First-principles data

According to DD-r²SCANH, CuAu-ordered AlGaN₂ (+2.25% shear strain between [100] and [001]) has a theoretical smallest direct gap of 4.739 eV.